Computed values

r2SCAN meta-GGA gives LaAu2 (space group P6/mmm, No. 191) (remark: metallic, and in good metals electrons carry most of the heat) an electronic thermal conductivity LσT at 300 K (Wiedemann–Franz) of 23 W m-1 K-1, a Pugh ratio (K/G) of 5.47, a longitudinal sound velocity vL of 2.93 km s⁻¹, a sound velocity vT (shear mode) of 1.12 km s⁻¹, a mean sound speed of 1.27 km s⁻¹, a TD of 131 K and a theoretical minimum κL of 0.34 W m-1 K-1.

r2SCAN meta-GGA gives V2AuN (space group R-3m, No. 166) a max. atomic-sphere spin moment ms of 0.76 Bohr magnetons.